DFT (r2SCAN) run on tetragonal ZrNbCu [P4/nmm, No. 129] finished: width of the energy window where the principal components of Re ε differ in sign = 0.00 eV, chroma √(a*² + b*²) = 0.0, CIELAB L* = 79.5, colour coordinate a* = 0.00, b* (yellowness/blueness) = 0.0, plasma energy (minimum over polarisation directions) = 3.51 eV
DFT (r2SCAN) run on orthorhombic Pd2Al [Pnma, No. 62] finished: width of the energy window where the principal components of Re ε differ in sign = 0.00 eV, chroma √(a*² + b*²) = 9, CIELAB L* = 82.3, colour coordinate a* = 0.00, b* (yellowness/blueness) = 9, plasma energy (minimum over polarisation directions) = 3.90 eV
DFT (r2SCAN) run on tetragonal TiW8 [I4/mmm, No. 139] finished: width of the energy window where the principal components of Re ε differ in sign = 0.00 eV, chroma √(a*² + b*²) = 3, CIELAB L* = 79, colour coordinate a* = 2, b* (yellowness/blueness) = 2, plasma energy (minimum over polarisation directions) = 5.82 eV
DFT (r2SCAN) run on Pr2BiN [P4/nmm] finished: width of the energy window where the principal components of Re ε differ in sign = 0.00 eV, chroma √(a*² + b*²) = 1, CIELAB L* = 69, colour coordinate a* = -1, b* (yellowness/blueness) = 0.0, solar absorptance αs (flat surface) = 62 %
r2SCAN+rVV10 run on Pd3Ge2 [Cmcm] finished: width of the energy window where the principal components of Re ε differ in sign = 0.00 eV, chroma √(a*² + b*²) = 4, CIELAB L* = 80, colour coordinate a* = 0.00, b* (yellowness/blueness) = 4, plasma energy (minimum over polarisation directions) = 4.45 eV
DFT (r2SCAN) run on orthorhombic Y3Ge4 [Cmcm, No. 63] finished: width of the energy window where the principal components of Re ε differ in sign = 0.00 eV, chroma √(a*² + b*²) = 4, CIELAB L* = 76, colour coordinate a* = 4, b* (yellowness/blueness) = -1, plasma energy (minimum over polarisation directions) = 2.60 eV
r2SCAN+rVV10 run on trigonal Ge5As2Te8 [P-3m1, No. 164] finished: width of the energy window where the principal components of Re ε differ in sign = 0.00 eV, chroma √(a*² + b*²) = 2, CIELAB L* = 91, colour coordinate a* = -1, b* (yellowness/blueness) = -1, solar absorptance αs (flat surface) = 23 %
DFT (r2SCAN) run on BaPdGa [P213] finished: width of the energy window where the principal components of Re ε differ in sign = 0.00 eV, chroma √(a*² + b*²) = 10, CIELAB L* = 79, colour coordinate a* = -5, b* (yellowness/blueness) = 9, plasma energy (minimum over polarisation directions) = 3.07 eV